| compound | symmetry | case | method | remark | result |
|---|---|---|---|---|---|
| Zn₂Sb | #129 | - | r2SCAN | - | mean density of states in a window of roughly ±0.2 eV centred on E_F 0.337 states/eV per atom |
| Sn5C3 | Pm | at 3 GPa | PBEsol | - | mean density of states in a window of roughly ±0.2 eV centred on E_F 0.340 states/eV per atom |
| 1T-TiSe2 | P-3m1 | - | r2SCAN+rVV10 | - | mean density of states in a window of roughly ±0.2 eV centred on E_F 0.192 states/eV per atom; mean carrier speed at the Fermi energy 3.395 10⁵ m/s |
| YbSnWO₆ | #99 | - | PBEsol | 4f levels left out | mean density of states in a window of roughly ±0.2 eV centred on E_F 0.701 states/eV per atom |
| AgCuAl | #44 | under uniaxial strain of +3% in the [001] direction, other dimensions fixed | PBEsol | - | mean density of states in a window of roughly ±0.2 eV centred on E_F 0.248 states/eV per atom; mean carrier speed at the Fermi energy 10.81 10⁵ m/s |
| ordered Zr₀.₈Ti₀.₂N | #12 | -1.5% equibiaxial strain in (001) | PBEsol | - | mean density of states in a window of roughly ±0.2 eV centred on E_F 0.359 states/eV per atom |
| NbIrCoNi | #47 | - | PBE | - | mean density of states in a window of roughly ±0.2 eV centred on E_F 0.597 states/eV per atom; mean carrier speed at the Fermi energy 2.979 10⁵ m/s; near-E_F spin polarization -49.82 %; largest atomic spin magnetic moment 0.616 Bohr magnetons |
| ZrWS4 | P-6m2 | -1% biaxial strain in the (0001) plane | r2SCAN | doubtful: the average over energy may be far from the value at the Fermi level itself, and can even change the other way | mean density of states in a window of roughly ±0.2 eV centred on E_F 0.156 states/eV per atom |
| W₄Ta | #166 | - | rev-vdW-DF2 | - | mean density of states in a window of roughly ±0.2 eV centred on E_F 0.395 states/eV per atom |
| Ni₂V₂N | #123 | - | r2SCAN | - | mean density of states in a window of roughly ±0.2 eV centred on E_F 1.048 states/eV per atom |
| GaSb | #123 | - | PBEsol | - | mean density of states in a window of roughly ±0.2 eV centred on E_F 0.459 states/eV per atom; mean carrier speed at the Fermi energy 10.98 10⁵ m/s |
| TiAg | Pm-3m | - | LDA | - | mean density of states in a window of roughly ±0.2 eV centred on E_F 1.183 states/eV per atom; mean carrier speed at the Fermi energy 2.625 10⁵ m/s; near-E_F spin polarization 0.94 %; largest atomic spin magnetic moment 0.730 Bohr magnetons |